Formula  Symmetry  System  Theory  Result
monoclinic Ti3PbO7  P21/m  In_{Pb}, 1 in 4  r²SCAN+rVV10  ΔE_sub 0.69 eV
InGa2AlAs4  C2  -  hybrid DFT (HSE06)  average volume per atom 24.2 Å³ per atom